{"formula": "BN", "sg": "P-6m2", "case": "neutral V_N (site 1 of 2), 36-atom supercell at -3% (0001) epitaxial strain", "xc": "rev-vdW-DF2", "average outward relaxation of the first-neighbor shell around the defect [angstrom]": -0.147, "maximum atomic displacement in the host lattice [angstrom]": 0.147}
{"formula": "HfCu2P2", "sg": "P-3m1", "case": "(10-11) slab, 8.6 Å thick", "xc": "DFT (PBEsol)", "N(E) within ~0.2 eV of EF [states/eV per atom]": 0.438}
{"formula": "ordered Sc0.6Al0.2In0.2N", "sg": "Cmcm", "xc": "DFT (PBE)", "mixing enthalpy with respect to I4/mmm Sc3In2N5 and I4/mmm Sc3Al2N5 [meV atom⁻¹]": 11.23}
{"formula": "InN", "xc": "mBJ", "calculated bandgap energy [eV]": 0.73, "measured": "band gap 0.7 eV (300 K, direct)"}
{"formula": "ordered Na0.5Li0.5Ga4", "sg": "C2/m", "case": "(010) slab, 4.2 Å thick", "xc": "r2SCAN+D3(BJ)-ATM", "work function Φ [eV]": 3.83}
{"formula": "ordered Al0.5Ga0.5N", "sg": "P4/mmm", "xc": "CHGNet 0.3.0 (machine-learned potential)", "mixing enthalpy with respect to Fm-3m AlN and Fm-3m GaN [meV atom⁻¹]": 26.24}
{"formula": "GaLiGe", "sg": "P63mc", "case": "(11-20) slab, 6.3 Å thick", "xc": "SCAN", "work function Φ [eV]": 4.58}
{"formula": "Te", "sg": "P3121", "case": "(0001) slab, 6.0 Å thick", "xc": "r2SCAN+D3(BJ)", "E_vac − E_CBM [eV]": 5.51, "measured": "Te (P3121): electron affinity 4.6 eV"}
{"formula": "NiCeAs", "sg": "P63/mmc", "xc": "DFT (PBEsol)", "net spin moment [Bohr magnetons per atom]": 0.25}
{"formula": "Sn2Au3Ni3", "sg": "R-3m", "case": "Zn_Au (8-fold site), 8.33% Zn-doped", "xc": "DFT (r2SCAN)", "N(E) within ~0.4 eV of EF [states/eV per atom]": 0.453}
{"formula": "ordered GaSe0.25S0.75", "sg": "Cm", "case": "2D sheet, 1 ML", "xc": "HSE03", "calculated direct band gap [eV]": 3.200}
{"formula": "ordered Ta0.5Nb0.5STe", "sg": "P-6m2", "case": "neutral V_Nb, supercell size: 24 atoms", "xc": "PBE+D3(BJ)", "average outward relaxation of the first-neighbor shell around the defect [angstrom]": -0.045, "maximum atomic displacement in the host lattice [angstrom]": 0.093}
{"formula": "ordered Si0.5Ge0.5", "sg": "P-6m2", "case": "Sb_Ge, +0.8% (0001) epitaxial strain, dopant fraction 1/18", "xc": "DFT (PBE)", "remark": "doubtful: it includes the strain energy of another functional's geometry", "substitution energy [eV]": 0.96}
{"formula": "RbCs2I3", "sg": "I4/mmm", "xc": "PBE+D3", "remark": "doubtful: it includes the strain energy of another functional's geometry", "formation energy per atom [eV atom⁻¹]": -1.83}
{"formula": "rutile-type VF2", "case": "(001) slab, 4.9 Å thick", "xc": "DFT (PBEsol)", "average nearest-neighbor distance [angstrom]": 1.987, "film thickness (nucleus to nucleus) [angstrom]": 3.009, "shortest interatomic distance [angstrom]": 1.981}
{"formula": "arsenopyrite (FeAsS)", "case": "(001) slab, 7.9 Å thick", "xc": "DFT (PBEsol)", "remark": "doubtful", "work function Φ [eV]": 4.89}
{"formula": "Te2As2S", "sg": "C2/m", "xc": "DFT (PBE)", "shortest interatomic distance [angstrom]": 2.480}
{"formula": "Ba2SrTi3O9", "sg": "P4mm", "case": "neutral O vacancy (site 3 of 6), 30-atom cell, from the pure elements", "xc": "DFT (PBE)", "remark": "doubtful: it includes the strain energy of another functional's geometry", "ΔEf [eV]": 5.36}
{"formula": "beta-Si3N4", "sg": "P63/m", "case": "(0001) surface, 7.3 Å film", "xc": "WC", "ionization potential [eV]": 5.75}
{"formula": "ordered W0.5Mo0.5N", "sg": "P-3m1", "xc": "DFT (PBEsol)", "remark": "without LO-TO splitting", "highest Γ-point phonon frequency [cm-1]": 633}
{"formula": "sinoite (Si2N2O)", "case": "(010) slab, 8.3 Å thick", "xc": "DFT (PBE)", "E_vac − E_CBM [eV]": 3.62}
{"formula": "ordered Sn0.5Si0.5O2", "sg": "P2", "case": "vanadium-on-Sn substitution (site 2 of 2), 1 out of 6", "xc": "DFT (PBE)", "lattice constant a [angstrom]": 5.240, "cell parameter along the b axis [angstrom]": 5.848, "lattice parameter c [angstrom]": 9.641, "average nearest-neighbor distance at the 4-coordinate dopant site [angstrom]": 1.768, "volume change per atom [%]": -0.668}
{"formula": "SrAlSi", "sg": "P-6m2", "case": "In substituting for Al, 1 in 8", "xc": "DFT (PBEsol)", "N(E) within ~0.4 eV of EF [states/eV per atom]": 0.389}
{"formula": "alpha-CdSO4", "case": "(100) slab, 13.1 Å thick", "xc": "PBE+D3(BJ)", "remark": "doubtful: it includes the strain energy of another functional's geometry", "specific surface energy [J/m^2]": 0.64}